At the DFT-r2SCAN level, the 6H-Ba₃SrTa₂O₉(0001) surface shows an energy of adsorption of CO at a metal or metalloid ion site of -0.32 eV. At the r2SCAN+U level, the double perovskite Ca₂NiWO₆(010) surface shows an energy of adsorption of CO at a metal or metalloid ion site of -0.45 eV.